DFT results

Within MVS, Sc3Au2Cu(101) surface in P4/mmm (12.6 Å film) is found to have an electronic density of states near the Fermi level (within about 0.2 eV) of 0.600 states/eV per atom.
Within HSE06, LiRaAgAs2 in I-4m2 is found to have an electronic density of states near the Fermi level (within about 0.2 eV) of 0.053 states/eV per atom.
A neutral Ba interstitial in BaPd2Cu3 in P6/mmm (36-atom cell, from the pure elements) was studied in SG4 (remark: doubtful: it includes the strain energy of another functional's geometry), where its defect formation enthalpy ΔHf equals 1.45 eV.
An antimony atom occupying a phosphorus lattice site (Sb_P) in Zn2PBr in I-42d (1 in 10) was studied in DD-r²SCANH, where its calculated widest DOS gap near the Fermi level EF equals 3.079 eV and its calculated E_gap (HOMO-LUMO) equals 3.079 eV.
A tellurium atom occupying a bromine lattice site (Te_Br) in Sr2CuO2Br in R-3m (1 in 4) was studied in HSE06 (remark: doubtful: it includes the strain energy of another functional's geometry), where its substitutional energy equals 3.45 eV.
Within r2SCAN, an iron atom occupying a molybdenum lattice site (Fe_Mo) in A15 Mo3Al (8.33% Fe) is found to have an a of 4.914 angstrom, an average bond length at the dopant site (14 nearest neighbors) of 2.843 angstrom and a lattice volume change on a per-atom basis of -1.907 %.
Within PBEsol, W2Mo8Cr(100) surface in C2/m (7.6 Å film) is found to have an electronic density of states near the Fermi level (within about 0.2 eV) of 0.976 states/eV per atom.
Ti3Co2Ni2Zn in Cm was studied in r2SCAN, where its electronic density of states near the Fermi level (within about 0.4 eV) equals 0.698 states/eV per atom, its spin polarization near the Fermi level equals 22.63 % and its highest spin magnetic moment among all atomic sites equals 1.474 μB.